First-principles data

At the DFT-PBE level, a Zn substitutional on Al (Zn_Al) in GaAlAsSb (space group No. 160) (1/7 substitution) (remark: doubtful: it includes the strain energy of another functional's geometry) shows an energy of substitution of 0.5 eV.
At the hybrid DFT (HSE06) level, an ultrathin sheet of In2SeS (space group No. 160) (layer number N = 1) (remark: doubtful) shows a conduction band minimum below the vacuum level of 4.2 eV.